## gas-phase protolysis Rh(EtCp)(cod) + HCl → Rh(cod)Cl + EtCpH, EtCpH: 1-ethylcyclopentadiene, cod: 1,5-cyclooctadiene
PBE0-D3(BJ)//ωB97X-D3(BJ) results
remark: the same calculation in ωB97M-V missed its lab check on activation energies; the saddle lies below the separated products
activation enthalpy at 298 K (from separated reactants, singlet path): 56.8 kJ/mol

## SiC (carborundum) in P63mc, No. 186, 6H, uniaxial tensile stress along [10-10]
r²SCAN results
remark: on a coarse k-mesh that may miss the band edges
band gap (at r2SCAN's highest stress): 1.45 eV

## Ge(001)–Al2O3 interface, added N atom (bonded to 3 Ge at 1.90 to 1.92 Å; 1.2 Å into the Ge from the interface) at a Ge dangling bond (backed by three Ge) with N in place of the Ge (charge -2; 1.2 Å into the Ge from the interface) in a stack
HSE06 ΔSCF results
remark: atoms' shifts narrowly missed their lab check; one small model of the interface
core-level N 1s binding energy (from the valence band maximum of Ge, calibrated to one measured line): 396.15 eV

## HI adsorbed on Mo(110) precovered with 1.7 PhEt per nm², 1.75 nm² cell, PhEt: ethylbenzene
r2SCAN+rVV10//rev-vdW-DF2 results
remark: the same calculation in rev-vdW-DF2 missed its lab check on clean surfaces; the search may have missed a lower arrangement of the layer
adsorption energy (negative if bound): -0.93 eV